{"formula": "open-framework silicon (Si24)", "case": "(001)-oriented surface, Si termination above Si and Si", "xc": "r²SCAN", "mean of the two principal surface stresses (tension positive) [N/m]": -0.4}
{"formula": "MgBeSn2As4", "sg": "I-4, no. 82", "case": "Va(Be) defect", "xc": "r2SCAN+rVV10 with HSE06 band edges", "(+/0) level relative to the valence band maximum [eV]": 0.38, "(+/0) level's depth below the conduction band minimum [eV]": 0.88, "(0/2-) level relative to the valence band maximum [eV]": 0.48, "(0/2-) level's depth below the conduction band minimum [eV]": 0.78}
{"formula": "Fe3GeTe2", "sg": "P63/mmc", "xc": "r2SCAN+rVV10", "volume [Å^3/atom]": 19.4}
{"formula": "Ba3Si4P6", "sg": "P21/m", "case": "P vacancy, site 4f at 0.29 0.0 0.18", "xc": "DD-RSH-CAM", "(3+/+) level relative to the valence band maximum [eV]": 0.04, "(3+/+) level's depth below the conduction band minimum [eV]": 1.10, "(+/0) level relative to the valence band maximum [eV]": 1.13, "(+/0) level's depth below the conduction band minimum [eV]": 0.00}
{"formula": "LiTlS", "sg": "P4/nmm, no. 129", "case": "Tl(i) defect, at the defect's most favorable μ limit", "xc": "r2SCAN+rVV10 with HSE06 band edges", "remark": "further charges may be stable", "formation energy in the +1 charge state with the Fermi level at the valence band maximum [eV]": -0.04, "formation energy in the 0 charge state with the Fermi level at the valence band maximum [eV]": 1.26, "formation energy in the -1 charge state with the Fermi level at the valence band maximum [eV]": 2.52}
{"formula": "Y4C2Te", "sg": "R-3m, no. 166", "xc": "r2SCAN+rVV10", "J_s [T]": 0.018, "spin polarization of the density of states at the Fermi level [%]": 9}
{"formula": "sapphire (aluminum oxide)", "case": "(C(Al) + Y(Al)) complex", "xc": "HSE", "metastable (-/2-) level relative to the valence band maximum [eV]": 6.18, "metastable (-/2-) level's depth below the conduction band minimum [eV]": 1.93}
{"formula": "MgB2C2", "sg": "Cmce, no. 64", "case": "B(C) defect, 8f site at (0, 0.08, 0.77), most favorable growth conditions for the defect", "xc": "r2SCAN with HSE06 band edges", "remark": "further charges may be stable", "defect formation energy E^f for a mid-gap Fermi level [eV]": 1.78}
{"formula": "Ca3Al2N4", "sg": "C2/c, no. 15", "case": "Va(Ca) defect, Wyckoff 4e, x = 0, y = 0.1, z = 0.25", "xc": "r2SCAN with HSE06 band edges", "(-/2-) level relative to the valence band maximum [eV]": 0.79, "(-/2-) level's depth below the conduction band minimum [eV]": 2.96}
{"formula": "WPt9Al2", "sg": "P4/mmm, no. 123", "case": "neutral Va(Pt) defect, 2e (0, 0.5, 0.5), Pt-rich environment", "xc": "r²SCAN", "energy of formation [eV]": 1.35}
{"formula": "monoclinic hafnia", "case": "(Ba(Hf) + Ca(Hf)) complex", "xc": "HSE", "remark": "shallow levels aren't counted", "lowest stable q [e]": -4}
{"formula": "IrSb2", "sg": "P21/c", "case": "N on Sb's site, site 4e at 0.16 0.64 0.32, in the growth that favours it most", "xc": "r2SCAN with HSE06 band edges", "remark": "further charges may be stable", "formation energy in the +2 charge state with the Fermi level at the valence band maximum [eV]": 4.08, "formation energy in the +1 charge state with the Fermi level at the valence band maximum [eV]": 4.23, "formation energy in the 0 charge state with the Fermi level at the valence band maximum [eV]": 4.44, "formation energy in the -2 charge state with the Fermi level at the valence band maximum [eV]": 5.74}